1. InGaS2, sheet: DFT-r2SCAN EA 4.19 eV